DFT results

| compound | symmetry | case | method | remark | equilibrium activation energy for diffusion by the Nb vacancy mechanism, relative to its most stable site (Nb-rich limit) [eV] | N-rich equilibrium activation enthalpy of diffusion via V_Nb, with its most stable site as the zero of energy [eV] |
|---|---|---|---|---|---|---|
| Nb4N3 | I4/mmm | Ni impurity, chemical potentials bounded by the elemental phases or spontaneous vacancy formation, competing compounds not considered | r²SCAN | this method missed its lab check; this route is in doubt | 5.03 | 3.20 |